Calculated properties

We ran ωB97M-V/SMD//B3LYP-D4 on the aqueous cleavage of the Si-N bond of Si(NH2)2(OH)-NHSiH3 (a cluster model of silicon nitride) by water (helped by acetic acid) (3 further explicit waters, etchant at 1 mol/L, associative path) (remark: this method missed its lab check) and found that its electronic energy of the sixth intermediate relative to the separated reactants (adduct) is -132.3 kJ/mol, its electronic energy of the seventh transition state relative to the separated reactants (Si-N breaks) is -110.1 kJ/mol and its electronic energy of the product complex relative to the separated reactants is -162.0 kJ/mol.